{"compound": "SrAl2H2", "system": "(11-20) film, about 14 Å thick", "method": "HSE06", "density of electronic states g(E) within roughly 0.2 eV on either side of the Fermi level [states/eV per atom]": 0.184}
{"compound": "(010) Nb2O8TiV surface", "space_group": "Cmmm, orthorhombic", "system": "d_slab = 10.0 Å", "method": "r2SCAN", "density of electronic states g(E) within roughly 0.2 eV on either side of the Fermi level [states/eV per atom]": 0.122, "spin polarisation near the Fermi level [%]": 98.29, "largest atomic spin magnetic moment [Bohr magnetons]": 1.827}
{"compound": "(001) C4OTi5 surface", "space_group": "Immm, orthorhombic", "system": "d_slab = 15.2 Å", "method": "LDA", "density of electronic states g(E) within roughly 0.2 eV on either side of the Fermi level [states/eV per atom]": 0.285}
{"compound": "(110) Co4Pt surface", "space_group": "I4/m, tetragonal", "system": "d_slab = 12.0 Å", "method": "r2SCAN", "density of electronic states g(E) within roughly 0.2 eV on either side of the Fermi level [states/eV per atom]": 0.869, "spin polarisation near the Fermi level [%]": -69.45, "largest atomic spin magnetic moment [Bohr magnetons]": 2.141}
{"compound": "(111) BNb2Ru6 surface", "space_group": "Fm-3m, cubic", "system": "d_slab = 4.5 Å", "method": "r2SCAN", "density of electronic states g(E) within roughly 0.2 eV on either side of the Fermi level [states/eV per atom]": 1.275}
{"compound": "Sc3CuAl2", "space_group": "P4/mmm", "system": "(101) surface, 12.3 Å film", "method": "vdW-DF3-opt2", "density of electronic states g(E) within roughly 0.2 eV on either side of the Fermi level [states/eV per atom]": 0.695}
{"compound": "Mo3Ti4", "system": "slab cut parallel to the (10-11) plane, thickness ≈ 11 Å, indexed as {433} in the underlying cubic cell, Ta substituted for the outermost Ti", "method": "HSE06", "density of electronic states g(E) within roughly 0.2 eV on either side of the Fermi level [states/eV per atom]": 0.927}
{"compound": "(10-11) Al2La2Se surface", "space_group": "R-3m, rhombohedral", "system": "d_slab = 14.9 Å", "method": "N12", "density of electronic states g(E) within roughly 0.2 eV on either side of the Fermi level [states/eV per atom]": 0.651}
{"compound": "COTi2", "system": "slab cut parallel to the (110) plane, ~8 Å thick, outermost Ti replaced by Ni", "method": "r2SCAN", "density of electronic states g(E) within roughly 0.2 eV on either side of the Fermi level [states/eV per atom]": 0.465}
{"compound": "(10-10) Al2Mo3Ti3 surface", "space_group": "R32, rhombohedral", "system": "d_slab = 10.2 Å", "method": "PBEsol", "density of electronic states g(E) within roughly 0.2 eV on either side of the Fermi level [states/eV per atom]": 1.065}
{"compound": "CuTiGe", "space_group": "Pnma", "system": "(010) surface, 5.7 Å film", "method": "PBEsol", "density of electronic states g(E) within roughly 0.2 eV on either side of the Fermi level [states/eV per atom]": 0.806}
{"compound": "AgIn3Pt2Y3", "space_group": "P-62m, hexagonal", "method": "HSE06", "density of electronic states g(E) within roughly 0.2 eV on either side of the Fermi level [states/eV per atom]": 0.409}